First-principles data

Formula & Space group & Case & Functional & Remark & Result \\
\hline
Sc4Se5S & C2/m & - & Boltzmann equation in r2SCAN & - & fractional contribution of intermode tunnelling to κ$_{ph}$ at T = 300 K from the phonon Boltzmann equation in r2SCAN 5.46 %; mean ratio of phonon line width to phonon frequency at 300 K (DFT-BTE, r2SCAN) 1.94 % \\
LiTa8Mo4N16 & P4/mmm & wavelength: 633, thickness: 10 & r2SCAN & - & minimum plasma frequency over polarization directions 1.70 eV; median-to-maximum ratio of the plasma frequencies along the three principal axes 1; reflectance R at λ = 633 nm 70 %; negative of the ratio of the real to the imaginary part of the permittivity at 633 nm 0.00; CIELAB L* 78; color coordinate a* 11 \\
Ca3InO4 & Pm-3m & wavelength: 633, thickness: 10 & PBEsol, from the optical spectrum & - & intraband plasma energy ħω_p 3.22 eV \\
hexagonal Ga$_{2}$AlP$_{3}$ & P6$_{3}$mc & - & r2SCAN & - & magnetic moment per atom 0.0 μ_B/atom \\
cubic Ba$_{4}$Mo$_{6}$O$_{19}$ & I23 & - & a learned potential, Reuss's bound at 300 K, on a structure that the potential relaxed and DFT didn't & - & MLIP-predicted bulk modulus (Reuss average) at 300 K 108.5 GPa \\
orthorhombic Pt$_{2}$GeO$_{6}$ & Pnnm & - & HSE06 & - & calculated lowest direct bandgap 2.35 eV; calculated band gap including spin-orbit coupling 2.40 eV \\
SrThOs4Si4 & P4/mmm & - & Meep, on r2SCAN & - & image contrast of the mask's dense lines 95.6 %; mask-induced best-focus difference between two pitches 5.8 nm \\
TlBaAlTa2Si2O12 & P212121 & - & r2SCAN & - & atomic volume 14 Å³/atom \\
orthorhombic LaTa$_{3}$O$_{9}$ & Pmmm & - & r2SCAN & - & magnetic moment per atom 0.0 μ_B/atom \\
cubic Cu$_{7}$Al & Fm$\bar{3}$m & - & phonons alone in r2SCAN, at 300 K & - & conduction-electron mean free path at 300 K calculated with r2SCAN plus any correction for spin-orbit interaction 24.3 nm; r2SCAN electron-phonon resistivity at 300 K, SOC-corrected where applicable 3.53 μΩ-cm \\
SrZnSnBi & I4/mmm & - & r2SCAN & - & bulk modulus B$_{0}$ 38 GPa \\
rhombohedral BiGeTe$_{3}$ (0001) surface & R$\bar{3}$ & - & r2SCAN & - & ionisation energy 5.3 eV \\
tetragonal Sc$_{4}$GaGe$_{3}$O$_{4}$ & P$\bar{4}$m2 & spin-orbit: if heavy & r2SCAN & - & lowest principal resistivity ρ$_{min}$ at 300 K (phonon scattering only) 11.76 μΩ-cm; maximum-to-minimum directional resistivity ratio 434.15; phonon contribution to the resistivity at 77 K from Ziman's formula with the r2SCAN functional and any spin-orbit coupling (SOC) correction 2.88 μΩ-cm; (1/ρ)(dρ/dT) of the phonon-limited resistivity at 300 K in r2SCAN with any SOC correction 0.363 % per K; Drude relaxation time at 300 K (r2SCAN, with any spin-orbit correction) 7.1 fs; Drude plasma energy at the r2SCAN level, with any correction for the spin-orbit interaction 6.25 eV \\
antifluorite Rh$_{2}$P & - & start: PBEsol & G₀W₀@PBEsol & - & excited-electron lifetime at 2 eV from one-shot GW on top of PBEsol 11.2 fs; hot-electron inelastic scattering length at 2 eV by G0W0 starting from PBEsol 6.9 nm; inelastic lifetime τ of 2 eV holes from PBEsol-based G0W0 6.0 fs; hot-hole inelastic scattering length at 2 eV by G0W0 starting from PBEsol 2.0 nm; hot-electron inelastic scattering length at 5 eV by G0W0 starting from PBEsol 2.3 nm \\
LiAlW2Si3N8 & P63/mmc & - & HSE06 & - & calculated bandgap 2.6 eV \\
DyLu3Hg4 & Im-3m & - & r2SCAN & 4f moments left out & magnetic moment per atom 0.0 μ_B/atom \\
monoclinic Ba$_{2}$MnO$_{3}$ & C2/c & - & r2SCAN+U & - & bulk modulus B$_{0}$ 75 GPa \\
Cs2RbBiTe3 & Pnma & (001) surface & r2SCAN+rVV10 & perhaps lowered by a distortion & surface formation energy 0.2 J/m² \\
MgTiN2 & I-42d & - & r2SCAN+rVV10 & - & atomic volume 12 Å³/atom \\
orthorhombic TiV$_{2}$Pt$_{6}$ & Immm & - & r2SCAN & - & formation enthalpy -0.7 eV atom⁻¹ \\
hexagonal Sc$_{2}$WOs$_{3}$ & P6$_{3}$/mmc & - & LDA & - & magnetic moment per atom 0.0 μ_B/atom \\
tetragonal Cd$_{2}$SiAs$_{4}$ & I$\bar{4}$ & - & r2SCAN & - & crystal density 5.42 g/cm^3; energy above the lowest-energy combination of other phases 239 meV per atom; cohesion energy 2.55 eV atom⁻¹; DOS at the Fermi level 0.37 per eV per atom \\
Sr3BiF4 & P4/mmm & - & r2SCAN, from the optical spectrum & - & intraband plasma energy ħω_p 3.66 eV \\
rhombohedral AgRhSe$_{2}$ & R3m & - & r2SCAN+rVV10 & - & bulk modulus B$_{0}$ 91 GPa \\
NaVO3 & Cc & - & at 0 K, r2SCAN+rVV10 & - & maximum r$_{ij}$^S 65.29 pm/V; largest product of refractive index cubed and clamped Pockels coefficient 798.6 pm/V; clamped (n³r/ε)_max with ε along the field 22.90 pm/V \\
triclinic Ti$_{3}$Ru$_{2}$O$_{11}$ & P$\bar{1}$ & - & r2SCAN & - & formation enthalpy -2.3 eV atom⁻¹ \\
rhombohedral Pt$_{3}$Si$_{2}$ & R$\bar{3}$c & - & r2SCAN & - & magnetic moment per atom 0.0 μ_B/atom \\
rhombohedral La$_{3}$YSn$_{4}$O$_{14}$ & R$\bar{3}$m & - & r2SCAN & - & shear modulus G 89 GPa; Young modulus 229 GPa \\
rhombohedral InGa$_{3}$BiSb$_{3}$ & R3m & - & r2SCAN & - & formation enthalpy -0.2 eV atom⁻¹ \\
theta-Al$_{2}$O$_{3}$ & - & - & G₀W₀@r2SCAN & - & calculated smallest direct gap from G0W0 with spin-orbit coupling 8.44 eV; calculated G₀W₀+SOC gap difference E$_{g}$(direct) − E$_{g}$(fundamental) 0.37 eV \\
ZnB4S7 & C2, monoclinic & - & DD-RSH-CAM with spin-orbit coupling & - & calculated bandgap 3.7 eV \\
La4ThPo5 & I4/m & - & r2SCAN & - & formation enthalpy -1.3 eV atom⁻¹ \\